- As4AuCu3La2 (space group C222): r²SCAN+rVV10 density of states within about 0.4 eV of the Fermi level 0.204 states/eV per atom
- CrIr5V4 (space group P4/mmm), (101) facet, 10.7 Å film: HSE06 work function 4.34 eV
- HfNb2Si2Zr (space group I4mm): HSE06 calculated band gap 0.00 eV
- CdHg2S3 (space group Imm2): HSE06 calculated band gap 0.91 eV
- Cd2Hg2SSe3 (space group R3m), Te substituting for Se (next to 3 Cd and 1 Hg), 1 in 12: PET-OMAD-S (machine-learned potential) substitution energy 0.44 eV
- AlAs5Ga4 (space group Cm), neutral As-site vacancy (V_As) (site 3 of 5), 30-atom cell, from the pure elements: PBEsol formation energy 3.30 eV
- Al4CO4 (space group Cmc2_1), Re incorporated on the Al sublattice (Re_Al) (site 3 of 3), 1 in 16: r2SCAN calculated gap between filled and empty levels 0.897 eV
- PtSc6Se2 (space group P-62m), (10-10) facet, 6.5 Å film: HSE06 calculated band gap 0.00 eV